SevenNet-l3i5 (machine-learned potential) gives a neutral N vacancy (next to 4 Al) in trigonal GaAl2N3 (space group P3m1) (24-atom supercell, referenced to the pure elements) a formation energy of 6.44 eV. MACE-MPA-0 (machine-learned potential) predicts that trigonal K2BiAsSnS6 (space group P3) has a bulk modulus of 26 GPa. r²SCAN gives a 2D slab of hexagonal boron monophosphide (space group P63/mmc) (number of layers: 1) an electron affinity of 4.16 eV. LDA predicts that As replacing O (site 3 of 6) in orthorhombic Ta3NbO10 (space group Amm2) (1-in-20 replacement) (remark: doubtful: it includes the strain energy of another functional's geometry) has a substitution energy of 6.26 eV. PBEsol gives MnFeCo (space group I4mm) a volume of 10.9 Å³/atom. r²SCAN predicts that the (11-20) surface of trigonal BaNa2S2 (space group P-3m1) (slab thickness = 9.1 Å) has a mean distance to the nearest neighbour of 2.804 Å, a distance between the film's outermost nuclei of 6.696 Å and a shortest distance between two atoms of 2.709 Å. PET-OMAD-S (machine-learned potential) predicts that the (100) surface of tetragonal PdZnAl4 (space group I422) (slab thickness = 12.4 Å) has a surface energy of 1.18 J/m2. PBEsol gives a neutral Ca vacancy in cubic antiperovskite Ca3SnO (supercell of 35 atoms) a mean outward shift of the defect site's first shell of neighbours of 0.173 Å and a largest shift of a host atom of 0.181 Å.